Computed values

formula & symmetry & case & experiment & theory & result \\
\hline
NbRu4Ta2W & P4mm & - & - & PET-MAD-S 1.6 (machine-learned potential) & lowest ω_opt(Γ) (< 0 if imaginary) 26.63 cm^-1 \\
HfS2Se2Zr & - & two-dimensional crystal, +2% biaxial strain in its plane & - & GGA-PBE & lowest ω_opt(Γ) (< 0 if imaginary) 47.43 cm^-1 \\
MoO8TiV2 & Cm & - & - & MACE-MPA-0 (machine-learned potential) & lowest ω_opt(Γ) (< 0 if imaginary) 104.9 cm^-1 \\
CGe2Si9 & P3m1 & - & - & PET-MAD-S 1.6 (machine-learned potential) & lowest ω_opt(Γ) (< 0 if imaginary) 62.83 cm^-1 \\
AlInO3 & R-3c & - & - & SevenNet-0 (machine-learned potential) & lowest ω_opt(Γ) (< 0 if imaginary) -138.9 cm^-1 \\
Cd7S4Se3 & R3m & - & - & PET-OMAD-S+D3(BJ) (machine-learned potential) & lowest ω_opt(Γ) (< 0 if imaginary) 17.71 cm^-1 \\
ordered PdGe0.5Si0.5 & Pm & - & - & PET-OMat-S (machine-learned potential) & lowest ω_opt(Γ) (< 0 if imaginary) 69.98 cm^-1 \\
ClHSr & P4/nmm & - & - & RPBE & lowest ω_opt(Γ) (< 0 if imaginary) 90.43 cm^-1; ⟨ε∞⟩ 3.343; static refractive index n(0) averaged over directions 1.828; refractive index difference ne − no -0.014 \\
HfWCN & P3m1 & - & - & PET-OMat-S (machine-learned potential) & lowest ω_opt(Γ) (< 0 if imaginary) 129.4 cm^-1 \\
Sr2PdO3 & Immm & +2% uniaxial strain along [001], other dimensions held & - & PET-OMat-S+D3(BJ) (machine-learned potential) & lowest ω_opt(Γ) (< 0 if imaginary) -146.5 cm^-1 \\
GaAlN2 & P3m1 & -1% uniaxial strain along [1-100] & - & MACE-MPA-0 (machine-learned potential) & lowest ω_opt(Γ) (< 0 if imaginary) 172.5 cm^-1 \\
IInMgS2 & P2/m & - & - & PET-MAD-S 1.6 (machine-learned potential) & lowest ω_opt(Γ) (< 0 if imaginary) 36.23 cm^-1 \\
Ce3Ga & Pm-3m & at 2 GPa & - & MACE-MPA-0 (machine-learned potential) & lowest ω_opt(Γ) (< 0 if imaginary) 18.41 cm^-1 \\
Ba3O2Te & I4/mmm & - & - & SevenNet-0 (machine-learned potential) & lowest ω_opt(Γ) (< 0 if imaginary) -118.2 cm^-1 \\
GaTa & Cmmm & - & - & GGA-PBE & lowest ω_opt(Γ) (< 0 if imaginary) 39.73 cm^-1 \\
CsF6GeNa & F-43m & - & - & PET-MAD-S 1.6 (machine-learned potential) & lowest ω_opt(Γ) (< 0 if imaginary) 107.8 cm^-1 \\
BaPbSn2O6 & Amm2 & - & - & r²SCAN & lowest ω_opt(Γ) (< 0 if imaginary) -25.97 cm^-1 \\
Cs3Sb & Fm-3m & at 2 GPa & - & PBE+D3 & lowest ω_opt(Γ) (< 0 if imaginary) 57.31 cm^-1 \\
N3NbTa2 & R32 & +1.6% biaxial strain in the (10-10) plane & - & r²SCAN & lowest ω_opt(Γ) (< 0 if imaginary) 210.0 cm^-1 \\
Hf4Ru2BN & P-3m1 & - & - & MACE-MPA-0 (machine-learned potential) & lowest ω_opt(Γ) (< 0 if imaginary) 35.50 cm^-1 \\
Ga2AlAsSb2 & P3m1 & - & - & PET-OMat-S (machine-learned potential) & lowest ω_opt(Γ) (< 0 if imaginary) 40.63 cm^-1 \\
CdCl6Ti & - & two-dimensional crystal, +2.4% biaxial strain in its plane & - & GGA-PBE & lowest ω_opt(Γ) (< 0 if imaginary) 36.98 cm^-1 \\
AlBN2 & R3m & - & - & GGA-PBE & lowest ω_opt(Γ) (< 0 if imaginary) 304.5 cm^-1; ⟨ε∞⟩ 4.859; static refractive index n(0) averaged over directions 2.204; refractive index difference ne − no -0.025 \\
B1 NSc & - & -2% biaxial strain in the (001) plane & - & GGA-PBE & lowest ω_opt(Γ) (< 0 if imaginary) 226.2 cm^-1 \\
SbScSe2Te & - & two-dimensional crystal, +0.5% biaxial strain in its plane & - & LDA & lowest ω_opt(Γ) (< 0 if imaginary) 52.67 cm^-1 \\
InTl2GaSe4 & P2/m & - & - & PET-OMat-S (machine-learned potential) & lowest ω_opt(Γ) (< 0 if imaginary) 23.82 cm^-1 \\
Sn7C & P-43m & -3% biaxial strain in the (001) plane & - & PET-OMat-S (machine-learned potential) & lowest ω_opt(Γ) (< 0 if imaginary) 27.19 cm^-1 \\
hcp Cu & - & +2.4% biaxial strain in the (11-20) plane & - & ADP (force field) & lowest ω_opt(Γ) (< 0 if imaginary) 93.85 cm^-1 \\
rutile GeO2 & P4_2/mnm & +2.25% biaxial strain in the (110) plane & - & GGA-PBE & lowest ω_opt(Γ) (< 0 if imaginary) 163.1 cm^-1 \\
ordered Hf0.5Zr0.5N & P4/mmm & +1.6% biaxial strain in the (001) plane, other dimensions held & - & GGA-PBEsol & lowest ω_opt(Γ) (< 0 if imaginary) 170.9 cm^-1 \\
O2Ti-II & Pbcn & -0.8% uniaxial strain along [001] & unstrained O2Ti (phase not stated): refractive index 2.71 (polymorph); unstrained O2Ti (rutile, P42/mnm): electronic permittivity 7.37 (weighted mean over directions) & GGA-PBEsol & lowest ω_opt(Γ) (< 0 if imaginary) 148.8 cm^-1; ⟨ε∞⟩ 7.479; static refractive index n(0) averaged over directions 2.735 \\
GeHfO6Sr2 & Fm-3m & - & - & r²SCAN & lowest ω_opt(Γ) (< 0 if imaginary) -77.60 cm^-1 \\